Calculated properties

Ge/Si1−xGex (x = 0.53125) heterostructure, coherently strained to (001)-oriented Si0.55Ge0.45 | HSE06+SOC | conduction-band edge of the second layer above that of the first layer -0.187 eV | valence-band edge of the first layer above that of the second layer 0.489 eV | calculated bandgap of the first layer 0.674 eV | calculated bandgap of the second layer 0.977 eV
InxGa1−xP (x = 0.25)/InxAl1−xAs (x = 0.0625) heterostructure, coherently strained to (001)-oriented In0.125Al0.875As | HSE06+SOC | conduction-band edge of the second layer above that of the first layer 0.0179 eV | valence-band edge of the first layer above that of the second layer 0.189 eV | calculated bandgap of the first layer 1.73 eV | calculated bandgap of the second layer 1.93 eV
CdS1−xSex (x = 0.1875)/CdxMg1−xSe (x = 0.625) heterostructure, coherently strained to (110)-oriented InP | HSE06+SOC | conduction-band edge of the second layer above that of the first layer 0.388 eV | valence-band edge of the first layer above that of the second layer -0.252 eV | calculated bandgap of the first layer 1.91 eV | calculated bandgap of the second layer 2.05 eV
In0.1875Al0.375Ga0.4375As/In0.25Al0.25Ga0.5As0.8125Sb0.1875 heterostructure, coherently strained to (001)-oriented GaAs | HSE06+SOC | conduction-band edge of the second layer above that of the first layer -0.107 eV | valence-band edge of the first layer above that of the second layer -0.433 eV | calculated bandgap of the first layer 1.60 eV | calculated bandgap of the second layer 1.06 eV
GaAs0.4375P0.5625/GaAs0.875P0.125 on GaAs(001) | HSE06+SOC | conduction-band edge of the second layer above that of the first layer -0.185 eV | valence-band edge of the first layer above that of the second layer -0.125 eV | calculated bandgap of the first layer 1.71 eV | calculated bandgap of the second layer 1.40 eV
InxGa1−xN (x = 0.1875)/GaN heterostructure, coherently strained to (0001)-oriented GaN | HSE06+SOC | conduction-band edge of the second layer above that of the first layer 0.532 eV | calculated bandgap of the first layer 2.39 eV | calculated bandgap of the second layer 3.22 eV
Ge/Si1−xGex (x = 0.8125) heterostructure, coherently strained to (110)-oriented Si0.1875Ge0.8125 | HSE06+SOC | conduction-band edge of the second layer above that of the first layer 0.0821 eV | valence-band edge of the first layer above that of the second layer 0.196 eV | calculated bandgap of the first layer 0.662 eV | calculated bandgap of the second layer 0.940 eV
Si/Ge heterostructure, coherently strained to (001)-oriented Si0.25Ge0.75 | HSE06+SOC | conduction-band edge of the second layer above that of the first layer 0.727 eV | valence-band edge of the first layer above that of the second layer -0.651 eV | calculated bandgap of the first layer 0.627 eV | calculated bandgap of the second layer 0.704 eV [observed: the interface of Si with Ge: conduction band offset = 0.15 eV (in size, n-N isotype heterojunction, C-V intercept), valence band offset = 0.83 eV (Ge's edge is the higher, (100) face, pseudomorphic, strained Ge on Si substrate, X-ray photoelectron spectroscopy)]
In0.9375Al0.0625As0.875Sb0.125/In0.4375Al0.1875Ga0.375As0.6875Sb0.3125 on GaSb(001) | HSE06+SOC | conduction-band edge of the second layer above that of the first layer 0.326 eV | valence-band edge of the first layer above that of the second layer -0.116 eV | calculated bandgap of the first layer 0.250 eV | calculated bandgap of the second layer 0.461 eV
BaHf0.25Sn0.75O3/BaZrO3 on BaSnO3(001) | a dielectric-dependent hybrid+SOC (remark: this method failed a lab check: barrier for electrons) | conduction-band edge of the second layer above that of the first layer 0.817 eV
AlAs1−xPx (x = 0.125)/Ge1−xSnx (x = 0.0625) heterostructure, coherently strained to (110)-oriented Ge | HSE06+SOC (remark: this method failed a lab check: barrier for electrons) | conduction-band edge of the second layer above that of the first layer -0.0494 eV
In0.3125Al0.6875As0.1875Sb0.8125/GaSb on InAs(110) | HSE06+SOC | conduction-band edge of the second layer above that of the first layer -0.279 eV | valence-band edge of the first layer above that of the second layer -0.308 eV | calculated bandgap of the first layer 1.21 eV | calculated bandgap of the second layer 0.619 eV